amorphous phase of InGaZnO4 (3 K/ps quench), Ga atom (bonded to 4 O; 2.74 Å from the defect) at an O vacancy holding two H (charge +2; as one H on metal and a hydroxyl; the missing O was bonded to 2 In, 1 Ga and 1 Zn; nearest metals Ga at 1.9 Å, Zn at 2.1 Å, In at 2.3 Å, In at 2.5 Å and Zn at 3.3 Å) / LAK on r²SCAN geometries (remark: such values missed their lab check; a learned potential made the glass) / gallium-71 quadrupolar coupling C_Q 14.8 MHz